Calculated properties

r2SCAN gives trigonal Rh₃Zn₂Ge (space group P3̄m1) a Ge 4p orbital occupancy per atom of 2.9 and a centroid of the occupied Ge 4p PDOS (E_F = 0) of -4.70 eV.
r2SCAN predicts that monoclinic In₁₅SnO₂₄ (space group C2) has a Sn 5p orbital occupancy per atom of 0.9, a centroid of the occupied Sn 5p PDOS (E_F = 0) of -6.61 eV, an O 2p orbital occupancy per atom of 4.9 and a centroid of the occupied O 2p PDOS (E_F = 0) of -5.14 eV.
r2SCAN predicts that La2Au4Zn3Ga (space group P-4m2) has a La 5d orbital occupancy per atom of 2.3, a centroid of the occupied La 5d PDOS (E_F = 0) of -2.45 eV, a La 4f orbital occupancy per atom of 0.2, a centroid of the occupied La 4f PDOS (E_F = 0) of -1.86 eV, an Au 5d orbital occupancy per atom of 9.7 and a centroid of the occupied Au 5d PDOS (E_F = 0) of -4.98 eV.
r2SCAN gives orthorhombic LaIrGe (space group Pnma) a La 5d orbital occupancy per atom of 2.2, a centroid of the occupied La 5d PDOS (E_F = 0) of -2.80 eV, a La 4f orbital occupancy per atom of 0.2, a centroid of the occupied La 4f PDOS (E_F = 0) of -1.97 eV, an Ir 5d orbital occupancy per atom of 8.0 and a centroid of the occupied Ir 5d PDOS (E_F = 0) of -2.61 eV.
r2SCAN gives tetragonal Sr₂Pt₃Zn₄Sn (space group P4̄m2) a Pt 5d orbital occupancy per atom of 9.4, a centroid of the occupied Pt 5d PDOS (E_F = 0) of -3.00 eV, a Zn 3d orbital occupancy per atom of 10, a centroid of the occupied Zn 3d PDOS (E_F = 0) of -7.32 eV, a Sn 5s orbital occupancy per atom of 1.7 and a centroid of the occupied Sn 5s PDOS (E_F = 0) of -7.53 eV.
r2SCAN predicts that MgGa2SnO6 (space group R3) has a Sn 5p orbital occupancy per atom of 0.9, a normalized first moment of the occupied Sn 5p projected density of states about the VBM of -3.39 eV, an O 2p orbital occupancy per atom of 5.1 and a normalized first moment of the occupied O 2p projected density of states about the VBM of -1.98 eV.
r2SCAN predicts that C15 GdFe₂ (space group Fd3̄m) has a Gd 5d orbital occupancy per atom of 2.6, a centroid of the occupied Gd 5d PDOS (E_F = 0) of -1.89 eV, a Gd 4f orbital occupancy per atom of 7.0, a centroid of the occupied Gd 4f PDOS (E_F = 0) of -4.59 eV, a Fe 3d orbital occupancy per atom of 6.7 and a centroid of the occupied Fe 3d PDOS (E_F = 0) of -2.15 eV.
r2SCAN predicts that tetragonal La₅InGa₄ (space group P4/mmm) has an In 5p orbital occupancy per atom of 1.9, a centroid of the occupied In 5p PDOS (E_F = 0) of -1.42 eV, a Ga 4s orbital occupancy per atom of 1.2, a centroid of the occupied Ga 4s PDOS (E_F = 0) of -5.89 eV, a Ga 4p orbital occupancy per atom of 1.9 and a centroid of the occupied Ga 4p PDOS (E_F = 0) of -1.43 eV.